## Tl2ZnSiTe4 [I-42m]
hybrid DFT (HSE06) results
computed band gap E_g: 1.00 eV

## Ti2VSi2Ge [Cmmm], (010) surface, 10.7 Å film
r2SCAN+rVV10 results
computed band gap E_g: 0.00 eV

## Cs5CuAs2 (cesium copper arsenide) [R-3m], (10-10) surface, 8.8-Å-thick slab
r2SCAN+D3(BJ)-ATM results
computed band gap E_g: 0.00 eV

## ordered Ba0.5Sr0.5TiO3 [P4mm]
vdW-DF-cx results
computed band gap E_g: 1.80 eV
experiment: Ba0.5Sr0.5TiO3 (alloy, Pm-3m): optical gap = 3.96 eV (film)

## Y3PS2 [P-3m1]
DFT (r2SCAN) results
computed band gap E_g: 0.00 eV

## MoPt [P4/mmm], (101) surface, 4.5 Å film
r2SCAN+SOC results
computed band gap E_g: 0.00 eV

## intermetallic Au2CuGa2 [Fmm2]
BEEF-vdW results
computed band gap E_g: 0.00 eV

## intermetallic Ti2CoCu(110) surface [P4mm], 4.3-Å-thick slab
DFT (r2SCAN) results
computed band gap E_g: 0.00 eV

## TiPd4Ni3Ge4 (titanium palladium nickel germanide) [P-42m], (001) surface, 19.2-Å-thick slab
HISS results
computed band gap E_g: 0.00 eV

## Y2CN2O2(11-20) surface [P-3m1], 7.4-Å-thick slab
hybrid DFT (HSE06) results
computed band gap E_g: 4.11 eV

## TiWNi2Si2 [P21/m], (010) surface, 5.4 Å film
DFT (r2SCAN) results
computed band gap E_g: 0.00 eV

## HfSSe [P21/m], sheet, 2 layers
HSE06+D3(BJ) results
computed band gap E_g: 1.46 eV

## zirconium monosulfide, film with its surfaces parallel to the (100) planes, thickness ~9 Å, Te replacing the outermost S atoms
HISS results
computed band gap E_g: 0.00 eV

## MgAuCu2 [I4/mmm], (100) surface, 3.9 Å film
hybrid DFT (HSE06) results
computed band gap E_g: 0.00 eV

## Sr2YSbO6(11-20) surface [R-3], 8.8-Å-thick slab
hybrid DFT (HSE06) results
computed band gap E_g: 3.97 eV

## Lu8O8H5F3 [R3m]
hybrid DFT (HSE06) results
computed band gap E_g: 5.13 eV